In2TeSe [Pmn2_1, No. 31], free-standing 2D crystal, 1-layer slab / r2SCAN+D3(BJ) / average nearest-neighbor distance ⟨dNN⟩ 2.700 angstrom / thickness between the outermost atoms 5.715 angstrom / lattice parameter a 4.171 angstrom / b 7.189 angstrom
Pb4AgO4Cl [P4/n, No. 85], free-standing 2D crystal, 1-layer slab / rev-vdW-DF2 / average nearest-neighbor distance ⟨dNN⟩ 2.314 angstrom / thickness between the outermost atoms 5.669 angstrom / lattice parameter a 8.176 angstrom
Zn2CaP2(11-20) surface [P-3m1, No. 164], slab thickness = 6.0 Å / r2SCAN / average nearest-neighbor distance ⟨dNN⟩ 2.476 angstrom / slab thickness between the outermost nuclei 4.235 angstrom / closest atom–atom distance 2.367 angstrom
InCuSe2(11-20) surface [R3m, No. 160], slab thickness = 6.2 Å / PBE / average nearest-neighbor distance ⟨dNN⟩ 2.451 angstrom / slab thickness between the outermost nuclei 4.646 angstrom / closest atom–atom distance 2.361 angstrom
Hf2Ta3C5 [Immm], (010) surface, 4.5 Å film / PBEsol / average nearest-neighbor distance ⟨dNN⟩ 2.180 angstrom / slab thickness between the outermost nuclei 2.397 angstrom / closest atom–atom distance 2.135 angstrom
Bi2Sb2Te5Se, free-standing 2D crystal / PBE / average nearest-neighbor distance ⟨dNN⟩ 2.967 angstrom / thickness between the outermost atoms 7.568 angstrom / lattice parameter a 4.325 angstrom / b 7.497 angstrom / mean bond length at the Te site for 3-fold coordination 3.108 angstrom / mean bond length at the Se site for 3-fold coordination 2.872 angstrom
Au2O3(010) surface [Fdd2, No. 43], slab thickness = 6.5 Å / PBE / average nearest-neighbor distance ⟨dNN⟩ 1.982 angstrom / slab thickness between the outermost nuclei 5.243 angstrom / closest atom–atom distance 1.960 angstrom
Nb2TaC3(001) surface [I4/mmm, No. 139], slab thickness = 20.2 Å / PBE / average nearest-neighbor distance ⟨dNN⟩ 2.197 angstrom / slab thickness between the outermost nuclei 17.99 angstrom / closest atom–atom distance 2.085 angstrom